| compound | symmetry | case | functional | remark | result |
|---|---|---|---|---|---|
| wurtzite gallium(III) nitride | - | Ta in an interstitial position, total spin moment of 1 μB in the +2 charge state and 0 μB in the +1 charge state, with a metastable structure in the +2 charge state | HSE06 | the same atoms are lower as another defect; such values missed their lab check | emission width at 0 K (electron capture at charge +2) 0.32 eV; emission width at 0 K (hole capture at charge +1) 0.28 eV |
| a-GaZnO (Ga:Zn = 1:1) | - | Zn atom (with a share of the trapped electrons; neighbours O at 1.95, 2.09 and 2.14 Å; H at 2.18 Å; nearest metal Ga at 2.47 Å; 2.08 Å from the defect) at an O vacancy holding one H (charge -1; as H on metal; the missing O was bonded to 2 Ga and 1 Zn; nearest metals Ga at 1.9 Å, Zn at 2.1 Å, Ga at 2.6 Å, Zn at 3.0 Å and Zn at 3.1 Å) | r2SCAN ΔSCF | not checked against measurements; a learned potential made the glass; metals trap two of the electrons; without the cell's charged background, about 0.2 eV higher per unit of positive charge | core-level Zn 2p binding-energy shift (relative to its element's mean in the defect-free film) -0.02 eV |
| amorphous SiO2 with 4.1 OH per nm² | - | reaction O-H* + O-SiMe(OMe)2* → (O)2SiMe(OMe)* + MeOH (later ligand exchange; following O-H* + SiMe(OMe)3 → O-SiMe(OMe)2* + MeOH; the grafted Si is bonded to one O of the surface), 1.45 nm² cell | HSE06-D3(BJ)//r2SCAN+rVV10 | not checked against measurements; one patch of a glass that a learned potential made | reaction energy (to the separated products) 0.69 eV; reaction energy (to the adsorbed products, before desorption) 0.35 eV; desorption energy of the gaseous product 0.34 eV |
| uncovered (110) face of tungsten | - | band of the bend of CH bonded to two C and W (mixed with the C-C stretch of CH bonded to two C and W; bend of CH bonded to two C and two W; the 3rd highest in wavenumber of 7 such; one mode per cell) at the reacting site after the step aniline → NHPh* + H* (aniline dissociates at a bond to H), computational cell 1.1 nm² in area | r2SCAN+rVV10 | not checked against measurements; the product may have lower forms | infrared intensity (per cell, field normal to the surface) 0.1 km/mol |
| gallia (Ga2O3) | No. 167 | corundum structure, (0001)[2-1-10] shear, all other stress components relaxed | r2SCAN | - | strain normal to the plane (at 1.4% shear strain) 0.0 %; strain normal to the plane (at 3.5% shear strain) 0.1 %; strain normal to the plane (at 7% shear strain) 0.3 %; strain normal to the plane (at 10.5% shear strain) 0.6 %; strain normal to the plane (at 12.2% shear strain) 0.9 %; strain normal to the plane (at 14% shear strain) 1.2 % |
| GaAs | F-43m | ordered alloy with Ge on 1 of 8 Ga sites, neutral Ga7GeAs8 cell of symmetry F-43m, in shear on (111) along [11-2], other stresses relaxed | r2SCAN | - | volume change (at 21% shear strain) -2.2 %; volume change (at 24.5% shear strain) -2.7 %; volume change (at 28% shear strain) -3.3 %; volume change (at 31.5% shear strain) -3.9 %; volume change (at 35% shear strain) -4.6 %; volume change (at 38.5% shear strain) -5.4 % |
| O-transfer step from adsorbed CCHCHCO to the Pt(111) surface, CCHCHCO* → CCHCHC* + O* | - | - | rev-vdW-DF2 | - | C-O distance in the transition state (breaking bond) 1.97 Å; magnitude of the transition state's imaginary frequency (rigid slab) 442 cm-1; net Bader charge on the adsorbate in the transition state -0.76 e; zero-point correction to the forward barrier -0.09 eV |
| amorphous In-Ga-Zn oxide (In:Ga:Zn = 2:3:1) | - | O atom (neighbours Ga at 1.90 Å (which has 5 O), Ga at 1.98 Å (4 O), In at 2.11 Å (5 O), Zn at 2.20 Å (5 O); 2.47 Å from the defect) at an O vacancy (charge 0; the missing O was bonded to 2 In and 2 Ga; nearest metals Ga at 1.6 Å, In at 1.8 Å, In at 2.5 Å, Ga at 2.8 Å and Zn at 2.9 Å) | r2SCAN | such values missed their lab check; a learned potential made the glass | quadrupole coupling C_Q of ¹⁷O 4.79 MHz; field-gradient asymmetry η 0.65 |
| thermal ALD of Ni on Ni(111) from Ni(CH2CHCH2)Cp, then O3, then H2 | - | doses: 10 Pa for 2 s then 100 Pa for 10 s then 100 Pa for 10 s, with 5 s purges | a mean-field microkinetic model on r2SCAN+rVV10//rev-vdW-DF2 (worse than guessing on published processes) | this model missed its lab check; the model has no sink for the precursor's carbon, so any that stays limits growth; self-limited growth | net Ni growth per cycle (100 °C) 1.7 atoms/nm²; net Ni growth per cycle (200 °C) 2.1 atoms/nm²; net Ni growth per cycle (300 °C) 2.2 atoms/nm²; net Ni growth per cycle (400 °C) 2.2 atoms/nm² |
| hydroxylated (0001) slab of wurtzite ZnO (bridging OH: 5.6 nm⁻²) | - | surface Zn atom (bonded to 3 O, and to N of the adsorbate; 1.2 Å below the adsorbate-free surface's top heavy atom; one of 2 alike) beside the adsorbed product of the step OH* + NH3 → NH2* + H2O, 0.92 nm⁻² coverage | r2SCAN ΔSCF on r2SCAN+rVV10 geometries | the slab has an unscreened polarization field; the slab's own field lowers the top's lines by roughly 0.2 eV against the substrate's; the product may have lower forms | core-level Zn 2p3/2 binding-energy shift (relative to the substrate's own line) 0.12 eV; initial-state part of the Zn 2p3/2 shift (relative to the substrate's own line) 0.09 eV |
| unsupported 6-cation-layer slab model of the rutile (P42/mnm) GeO2 (110) surface | - | 2×1 cell, bare, 2 Sc_Ge + 1 V_O per 36 Å² cell, dopants in the second cation layer | r2SCAN+rVV10 | not checked against measurements | mean effective coordination number of Sc 5.7; mean bond length of Sc 2.024 Å; mean Bader charge of Sc 2.12 e; shortest distance from Sc to Sc 3.41 Å; shortest distance from Sc to O vacancy 3.33 Å; mean change in the bond vectors far from the dopants 0.01 Å |
| a-InZnO (In:Zn = 1:2) | - | Zn atom (bonded to 4 O; 2.42 Å from the defect) at interstitial H (charge -1; as a hydroxyl; nearest metals Zn at 2.4 Å, Zn at 2.4 Å, Zn at 2.4 Å, Zn at 2.4 Å and In at 2.5 Å) | r2SCAN | such values missed their lab check; a learned potential made the glass; it may ionize in a larger cell; metals trap two of the electrons, and in HSE06 such forms are almost never as stable as charge +1 | quadrupole coupling C_Q of ⁶⁷Zn 19.0 MHz; field-gradient asymmetry η 0.58 |
| rhodium monosilicide (RhSi) | No. 62 | substitutional Re impurity at the Rh site | optB86b-vdW on r2SCAN geometries | not checked against measurements | solution energy (against bulk Re and bulk Rh) 1.59 eV |
| InAl3As4 | P-43m | Zn on Al's site, an ordered alloy | HSE06 | - | distance from the Zn atom to its nearest neighbour, As (charge 0) 2.44 Å; displacement of the Zn atom from the lattice site (charge 0) 0.12 Å; distance from the Zn atom to its nearest neighbour, As (charge -1) 2.47 Å; displacement of the Zn atom from the lattice site (charge -1) 0.00 Å |
| [Cr(NO3)2(H2O)4]+ (solvent: water) | - | octahedral, quartet, ligand bound by 2 O; ligand, in any protonation state: nitrate | B3LYP-D4/C-PCM with no outer waters | - | highest harmonic wavenumber 3785 cm-1 |
| wurtzite beryllia | No. 186 | substitutional F impurity at the O site, spin-polarized, total moment 1 μB at charge state 0 and 0 μB at charge state -1 | HSE06 | one charge is never the lowest (negative U); such values missed their lab check | relaxation energy (charge 0, from the geometry of charge -1) 2.46 eV; Huang Rhys factor (charge 0, from the geometry of charge -1) 39; effective phonon energy (charge 0, along the 0/-1 configuration coordinate) 58 meV; relaxation energy (charge -1, from the geometry of charge 0) 2.29 eV; Huang Rhys factor (charge -1, from the geometry of charge 0) 31; effective phonon energy (charge -1, along the 0/-1 configuration coordinate) 69 meV |
| zinc-blende boron nitride | - | complex formed by a substitutional C impurity at the B site and a substitutional S impurity at the N site, +1 charge state, C_3v configuration | HSE06 at r2SCAN's lattice | - | mean distance from C to 3 N neighbours (for the defect's C) 1.459 Å |
| amorphous In-Ga-Zn oxide (In:Ga:Zn = 5:1:3) | - | O atom (of those within 4 Å) whose 1s level changes most at an O vacancy (charge 0) | LAK with a full core hole on r2SCAN geometries | such values missed their lab check; a learned potential made the glass; some sites may ionize in a larger cell; some sites aren't minima in HSE06 | shift of the onset of the O K-edge absorption (relative to the same atom without the defect, mean over 21 sites) -0.34 eV; shift of the onset of the O K-edge absorption (relative to the same atom without the defect, lowest of 21 sites) -1.10 eV; shift of the onset of the O K-edge absorption (relative to the same atom without the defect, highest of 21 sites) 0.14 eV; scatter (1σ) of the shift of the onset of the O K-edge absorption (over 21 sites) 0.29 eV; shift of the onset of the O K-edge absorption (relative to the same atom without the defect, mean over the 6 sites where it's bonded to 2 In and 1 Ga) -0.21 eV; shift of the onset of the O K-edge absorption (relative to the same atom without the defect, mean over the 5 sites where it's bonded to 3 In and 1 Zn) -0.46 eV |
| Ge(100)-2×1 with each dimer capped by one SH and one H and all SH aligned along one side of the row | - | etch step (*Ge)2(*GeH)Ge(SH) + HF(g) → (*Ge)2(*GeH)GeF + H2S(g) (HF replacing SH), at the Ge that loses its 2.27 Å bond, starting from S at 2.27 Å and Ge at 2.45, 2.46, 2.51 Å, 1.28 nm² surface cell | r2SCAN+rVV10 | this method missed its lab check on barriers | activation barrier (from the adsorbed state) 1.17 eV; transition-state energy (relative to the separated reactants) 0.66 eV; reverse barrier (from the adsorbed products) 0.79 eV |
| solid Ti2(C8H14NO2)2(OiPr)6 (C8H14NO2 has SMILES COCCN=C(C)C=C(C)[O-]) | - | hypothetical molecular solid isotypic with the zirconium analogue, P-1, Z(primitive) = 1 | PBE0-D4//rev-vdW-DF2 | the same calculation in rev-vdW-DF2 missed its lab check on differences between like compounds; melting and decomposition are ignored; this method overstates metal-organics' vapor pressures, on average over tenfold; a very soft mode may overstate the entropy and pressure | log10 of the vapor pressure in Pa (0 °C) 4.1; log10 of the vapor pressure in Pa (25 °C) 5.6; log10 of the vapor pressure in Pa (50 °C) 7.0; log10 of the vapor pressure in Pa (100 °C) 9.1; sublimation temperature at a vapor pressure of 1 Torr 248 K |
| reaction H2* → 2 H* on Al-precovered (17.1 nm⁻²), Al-terminated Al3Ti(110) | - | slab area 1.4 × 10⁻¹⁴ cm² per cell | harmonic transition-state theory on r2SCAN+rVV10//rev-vdW-DF2 | the same calculation in rev-vdW-DF2 missed its lab check on clean surfaces' barriers; DFT didn't follow the whole path | log10 of the forward rate constant in s⁻¹ (200 °C) -0.2; log10 of the forward rate constant in s⁻¹ (300 °C) 1.5; log10 of the forward rate constant in s⁻¹ (400 °C) 2.7; log10 of the backward rate constant in s⁻¹ (300 °C, per site at unit coverages) 4.5; log10 of the reaction probability per collision from the gas (300 °C) -9.8 |
| AlBrI* → AlI* + Br* on the Al-terminated D0₂₃ ZrAl3(110) surface | - | - | r2SCAN+rVV10//rev-vdW-DF2 | the same calculation in rev-vdW-DF2 missed its lab check | activation barrier from the adsorbed reactant 0.30 eV |
| a-InZnO (In:Zn = 1:5) | - | Zn atom (neighbours O at 1.94, 1.96 and 1.97 Å; H at 1.63 Å; nearest metal Zn at 2.73 Å; 1.63 Å from the defect) at interstitial H (charge -1; as H on metal; nearest metals Zn at 1.6 Å, Zn at 1.6 Å, Zn at 2.6 Å, Zn at 2.7 Å and Zn at 2.9 Å) | HSE06 ΔSCF on r2SCAN geometries | not checked against measurements; a learned potential made the glass; the structure isn't a minimum in HSE06; usually not the lowest form at this charge; includes a lasting rearrangement of the glass; without the cell's charged background, about 0.2 eV higher per unit of positive charge | core-level Zn 2p binding-energy shift (relative to its element's mean in the defect-free film) -0.04 eV |
| dangling bond on an O atom bonded to three Hf, near the interface between amorphous HfO2 and 1L WS2 | - | 1.8 Å into the amorphous HfO2 from interface 1, total charge 0, reaction: O-H + H′2 → O-H′ + HH′ | HSE06+D3(BJ) | one path at one site in one model; an end point may not be fully relaxed; more than one step, with one saddle converged; the path dips below its start; not checked against measurements | forward barrier 1.06 eV |
| MoH2Cl3 + BH3 → MoH3Cl2 + BH2Cl (gas-phase ligand exchange) | - | - | PW6B95-D3(BJ)//ωB97X-D3(BJ) | not checked against measurements | reaction enthalpy at 298 K 2.9 kJ/mol |
| bilayer of GaSe-type Ga2SSe (Se-Ga-Ga-S from the bottom) on HfS2 sliding from AbC AbbA to AbC BccB stacking | - | sites labeled bottom to top, uppercase for anions and lowercase for cations, strained to the same lattice parameter | r2SCAN+rVV10 | not checked against measurements | interlayer binding energy (in AbC AbbA stacking) 16.28 meV/Å²; sliding barrier (out of AbC AbbA stacking) 16.80 meV per unit cell; sliding barrier per area (out of AbC AbbA stacking) 1.459 meV/Å²; sliding barrier (out of AbC BccB stacking) 8.28 meV per unit cell |
| a-GaZnO (Ga:Zn = 5:1) | - | Ga atom (bonded to 4 O; 3.47 Å from the defect) at an O vacancy holding one H (charge -1; as H on metal; the missing O was bonded to 3 Ga; nearest metals Ga at 1.5 Å, Ga at 1.5 Å, Ga at 1.8 Å, Ga at 3.3 Å and Ga at 3.5 Å) | HSE06 on r2SCAN geometries | such values missed their lab check; a learned potential made the glass; metals trap two of the electrons | quadrupole coupling C_Q of ⁷¹Ga -17.2 MHz |
| trimolybdenum silicide (Mo3Si) | No. 223 | added In atom, in a Si site, the original Si pushed off it | r2SCAN | - | Bader charge of In -0.10 e; magnetic moment of In 0 μB; relaxation volume 28.3 Å³; shortest In-Mo distance 2.67 Å; shortest In-Si distance 3.24 Å |
| amorphous In-Ga-Zn oxide (In:Ga:Zn = 1:4:1) | - | O atom (bonded to 3 Ga; 2.89 Å from the defect) at an O vacancy holding one H (charge +1; as H on metal; the missing O was bonded to 2 Ga and 1 Zn; nearest metals Ga at 1.7 Å, Ga at 2.2 Å, Zn at 2.7 Å, Ga at 2.9 Å and Ga at 3.5 Å) | LAK on r2SCAN geometries | such values missed their lab check; a learned potential made the glass | quadrupole coupling C_Q of ¹⁷O 5.87 MHz |
| hydroxylated bixbyite In2O3(111) with 3.4 bridging OH/nm² | - | reaction O-H* + SiH2(NEt2)2 → O-SiH2(NEt2)* + HNEt2 (first ligand exchange), slab model with a 1.78 nm² lateral cell | HSE06-D3(BJ)//r2SCAN+rVV10 | not checked against measurements; a more strongly bound state lies off this path | adsorption energy before reaction (negative if bound) -1.44 eV |
| hydroxylated α-Al2O3(0001), with 15.3 bridging OH per nm² | - | reaction O-H* + (O)2InMe* → (O)3In* + CH4 (later ligand exchange; following O-H* + InMe3 → O-InMe2* + CH4 and then O-H* + O-InMe2* → (O)2InMe* + CH4; the grafted In is bonded to two O and one OH of the surface), 1.37 nm² cell | r2SCAN+rVV10 | - | highest occupied level of the slab (after the step, with any gaseous product gone, relative to vacuum) -5.69 eV; lowest unoccupied level of the slab (after the step, with any gaseous product gone, relative to vacuum) -2.09 eV; change in the cell's outward dipole (after the step, with any gaseous product gone, from the surface before the step) -0.05 e Å |
| non-polar orthorhombic (Pbcn) Hf0.5Zr0.5O2 with Sr on 6.25% of the cation sites and Nb on 12.5% of the cation sites | - | stress-free, one quasi-random Hf13Zr13Nb4Sr2O64 cell | r2SCAN+rVV10 | not checked against measurements | energy relative to the polar Pca21 phase 43.9 meV per formula unit |